{"formula": "LaNi2P2", "sg": "I4/mmm", "xc": "HSEsol+SOC", "DOS near E_F (about ±0.2 eV) [states/eV per atom]": 0.280}
{"formula": "La3ZnIn2", "sg": "P4/mmm", "xc": "r2SCAN", "DOS near E_F (about ±0.2 eV) [states/eV per atom]": 0.799}
{"formula": "TiAg5", "sg": "P-62m", "case": "on the lattice of ScAg5", "xc": "HSE06", "DOS near E_F (about ±0.2 eV) [states/eV per atom]": 0.635}
{"formula": "Ba2IrCu", "sg": "R3m", "case": "+0.75% biaxial strain in the (0001) plane", "xc": "HSE06", "DOS near E_F (about ±0.2 eV) [states/eV per atom]": 0.351, "strain energy [meV/atom]": 1.136, "average in-plane stress (tensile positive) [GPa]": 0.673}
{"formula": "B2 CoAl", "case": "+4.5% shear strain between [001] and [110]", "xc": "r2SCAN", "DOS near E_F (about ±0.2 eV) [states/eV per atom]": 0.396, "Fermi velocity averaged over the Fermi surface [10⁵ m/s]": 3.122, "strain energy [meV/atom]": 11.51, "σ_shear [GPa]": 7.359}
{"formula": "PdCu4Sb", "sg": "F-43m", "case": "at 8 GPa", "xc": "HSE06", "DOS near E_F (about ±0.2 eV) [states/eV per atom]": 0.332}
{"formula": "RuS2", "sg": "P42/mnm", "xc": "WC", "DOS near E_F (about ±0.2 eV) [states/eV per atom]": 0.394}
{"formula": "LaNb2Ru3", "sg": "P4/mmm", "case": "+2.4% biaxial strain in the (100) plane", "xc": "vdW-DF3-opt2", "DOS near E_F (about ±0.2 eV) [states/eV per atom]": 0.714}